First-principles data

Calculations on an In atom (bonded to 6 O at 2.11 to 2.36 Å) in amorphous In-Ga oxide (In:Ga = 2:1) (defect-free, quenched sample 7) with HSE06 on r2SCAN geometries (remark: such values missed their lab check, which had only other elements; a learned potential made the glass) yield a quadrupole coupling constant C_Q of ¹¹⁵In of 244 MHz.
Calculations on an In atom (bonded to 6 O; 3.83 Å from the defect) at an O vacancy (charge +2; the missing O was bonded to 1 Ga and 2 Zn; nearest metals Zn at 2.3 Å, Zn at 2.4 Å, Ga at 2.5 Å, Zn at 2.9 Å and Ga at 3.0 Å) in amorphous phase of In-Ga-Zn-O with 1:3:6 cation stoichiometry with LAK on r2SCAN geometries (remark: such values missed their lab check, which had only other elements; a learned potential made the glass) yield a quadrupole coupling constant C_Q of ¹¹⁵In of -233 MHz.
With r2SCAN, we obtain for an In atom (bonded to 6 O; 3.34 Å from the defect) at interstitial H (charge -1; as H on metal; nearest metals Zn at 1.6 Å, Zn at 1.8 Å, Zn at 2.9 Å, In at 3.3 Å and Ga at 3.5 Å) in amorphous phase of In-Ga-Zn-O with 1:2:1 cation stoichiometry (remark: such values missed their lab check, which had only other elements; a learned potential made the glass; usually not the lowest form at this charge; includes a lasting rearrangement of the glass) a quadrupole coupling constant C_Q of ¹¹⁵In of -279 MHz and an asymmetry parameter of the nuclear quadrupole interaction of 0.36.
With HSE06 on r2SCAN geometries, we obtain for an In atom (bonded to 5 O; 3.65 Å from the defect) at an O vacancy (charge +2; the missing O was bonded to 1 In and 4 Zn; nearest metals Zn at 2.0 Å, Zn at 2.1 Å, Zn at 2.3 Å, In at 2.4 Å and Zn at 3.0 Å) in amorphous InZnO_x (In/Zn = 1/3) (remark: such values missed their lab check, which had only other elements; a learned potential made the glass; includes a lasting rearrangement of the glass; the sign means little, as η is near 1) a quadrupole coupling constant C_Q of ¹¹⁵In of 135 MHz.
With LAK on r2SCAN geometries, we obtain for an In atom (bonded to 6 O; 3.17 Å from the defect) at interstitial H (charge +1; as a hydroxyl; nearest metals In at 2.7 Å, In at 2.7 Å, In at 2.7 Å, In at 3.2 Å and In at 3.2 Å) in amorphous phase of In-Ga-Zn-O with 10:1:1 cation stoichiometry (remark: such values missed their lab check, which had only other elements; a learned potential made the glass; the structure isn't a minimum in HSE06; the sign means little, as η is near 1) a quadrupole coupling constant C_Q of ¹¹⁵In of 308 MHz.
With HSE06 on r2SCAN geometries, we obtain for an In atom (bonded to 4 O and 1 H; to 5 O without the defect; 1.88 Å from the defect) at interstitial H (charge -1; as H on metal; nearest metals Ga at 1.8 Å, In at 1.9 Å, Zn at 3.0 Å, In at 3.4 Å and In at 3.4 Å) in amorphous phase of In-Ga-Zn-O with 3:1:1 cation stoichiometry (remark: such values missed their lab check, which had only other elements; a learned potential made the glass; usually not the lowest form at this charge; the sign means little, as η is near 1) a quadrupole coupling constant C_Q of ¹¹⁵In of -222 MHz.
Calculations on an In atom (bonded to 6 O at 2.07 to 2.36 Å) in amorphous In-Ga-Zn oxide (In:Ga:Zn = 4:1:1) (defect-free, quenched sample 6) with r2SCAN (remark: such values missed their lab check, which had only other elements; a learned potential made the glass; the sign means little, as η is near 1) yield a quadrupole coupling constant C_Q of ¹¹⁵In of -143 MHz and an asymmetry parameter of the nuclear quadrupole interaction of 0.92.
Calculations on an In atom (bonded to 6 O at 2.12 to 2.25 Å) in amorphous InZnO_x (In/Zn = 5/1) (quenched structure 4, no defects) with r2SCAN (remark: such values missed their lab check, which had only other elements; a learned potential made the glass) yield a quadrupole coupling constant C_Q of ¹¹⁵In of 150 MHz and an asymmetry parameter of the nuclear quadrupole interaction of 0.69.